compound & case & functional & remark & result \\
\hline
HfO2:(Ca,Nb) in the polar Pca2₁ phase, on 3.12% and 6.25% of cation sites respectively & σ = 0, Hf29Nb2CaO64 SQS (one configuration), homogeneous P reversal through P4_2/nmc & HSE06 on r2SCAN+rVV10 geometries & - & calculated energy band gap (at the transition state) 4.84 eV \\
(Be, Ge) co-doped layered hexagonal AlN with 4.17% Be and 4.17% Ge on the cation sites, layers held flat & cell and ions relaxed to zero stress, single Al44Be2Ge2N48 SQS cell & HSE06 on r2SCAN+rVV10 geometries & this method missed its lab check & calculated energy band gap (counting any defect levels) 4.19 eV \\
HfO2 + 6.25 at.% Mg (cation basis), orthorhombic Pbca, antipolar, with 3.12% of O sites empty to balance the dopant charge & epitaxially strained to the (111) plane of the polar phase at 0% biaxial strain, in its own lowest-energy orientation, single Hf30Mg2O62 SQS & r2SCAN+rVV10 & not checked against measurements & calculated energy band gap (counting any defect levels) 4.50 eV \\
Hf0.5Zr0.5O2 (polar orthorhombic Pca2₁) doped with Ba on 3.12% of the cation sublattice and charge-balanced by vacancies on 1.56% of O sites & (001) film with εxx = εyy = +2% in the film plane, one Zr16Hf15BaO63 SQS supercell, all polar units switched together via the tetragonal phase & HSE06 on r2SCAN+rVV10 geometries & the tetragonal structure is no minimum here, so the path may pass by others & calculated energy band gap (at the transition state) 5.59 eV \\